Computed values

[RPBE on r2SCAN+rVV10 geometries] lone Li atom on a substrate-free pristine GaSe single layer (remark: not checked against measurements): trans-sheet penetration energy barrier measured from the as-landed position = 1.03 eV
[RPBE on r2SCAN+rVV10 geometries] single In atom on freestanding graphene with an alternating N/O-substituted divacancy of 4 rim atoms (remark: not checked against measurements): trans-sheet penetration energy barrier measured from the as-landed position = 2.10 eV